| crystal | space group | case | theory | calculated electronic band gap [eV] |
|---|---|---|---|---|
| CuInSb | #156 | at the lattice parameters of AuInSb | HSEsol+SOC | 0.0 |
| Sc2Ni2Ge | #71 | biaxially strained by +2% in the (010) plane | HSE06 | 0.0 |